Simulation summary

compound  symmetry  functional  result  experiment
cadmium iodate (Cd(IO₃)₂)  Cc  r²SCAN+rVV10  ρ_calc 5.99 g/cm3; energy relative to competing phases 22 meV per atom; cohesive energy of the solid 3.00 eV per atom  Cd(IO3)2 (phase not stated): density = 6.43 g/cm³ (298 K)
AcRuGa₂  Cmcm  r2SCAN  ρ_calc 9.05 g/cm3; energy relative to competing phases 64 meV per atom; cohesive energy of the solid 4.39 eV per atom; Fermi-level density of states 0.42 per eV per atom  -
NpO₃F  Cmcm  r²SCAN+rVV10  ρ_calc 6.92 g/cm3; cohesive energy of the solid 5.58 eV per atom  -
Li3(SO4)F  P4/nmm  r2SCAN  ρ_calc 2.61 g/cm3; energy relative to competing phases 27 meV per atom; cohesive energy of the solid 4.48 eV per atom  -
Zr₅Ga₂Si  I4/mcm  r2SCAN  ρ_calc 6.60 g/cm3; energy relative to competing phases 16 meV per atom; cohesive energy of the solid 5.53 eV per atom; Fermi-level density of states 0.67 per eV per atom  -
CsLaCdSe₃  Cmcm  r²SCAN+rVV10  ρ_calc 5.15 g/cm3; energy relative to competing phases -7 meV per atom; cohesive energy of the solid 4.06 eV per atom  -
LaAuO2  R-3m  r2SCAN  ρ_calc 7.87 g/cm3; cohesive energy of the solid 5.63 eV per atom  -
strontium zinc oxysulfide (SrZnOS)  P6₃mc  r2SCAN  ρ_calc 4.35 g/cm3; energy relative to competing phases -3 meV per atom; cohesive energy of the solid 4.32 eV per atom  -
YbCuBi  P63mc  r²SCAN+rVV10  ρ_calc 10.92 g/cm3; energy relative to competing phases 58 meV per atom; cohesive energy of the solid 3.54 eV per atom; Fermi-level density of states 0.20 per eV per atom  -
Tb2Mg3Ni3  Cm  r2SCAN  ρ_calc 6.14 g/cm3; energy relative to competing phases 64 meV per atom; Fermi-level density of states 0.58 per eV per atom  -
SrCa₃CdF₁₀  Cm  r²SCAN+rVV10  ρ_calc 4.12 g/cm3; cohesive energy of the solid 5.18 eV per atom  -
BaMgPt  Pnma  r2SCAN  ρ_calc 7.37 g/cm3; energy relative to competing phases 29 meV per atom; cohesive energy of the solid 3.87 eV per atom; Fermi-level density of states 0.33 per eV per atom  -
CaZnGa2O5  Cmcm  r2SCAN  ρ_calc 5.79 g/cm3; energy relative to competing phases 53 meV per atom; cohesive energy of the solid 4.84 eV per atom  -
germanium(II) oxide (GeO)  Pca2₁  vdW-DF3-opt2  ρ_calc 4.51 g/cm3; energy relative to competing phases 43 meV per atom  -
PtGaSi  P4/nmm  r2SCAN  ρ_calc 9.74 g/cm3; energy relative to competing phases -17 meV per atom; cohesive energy of the solid 4.97 eV per atom; Fermi-level density of states 0.31 per eV per atom  -
Tb₂Ni₂Cd₃  Cmmm  r2SCAN  ρ_calc 8.91 g/cm3; energy relative to competing phases 26 meV per atom; Fermi-level density of states 0.54 per eV per atom  -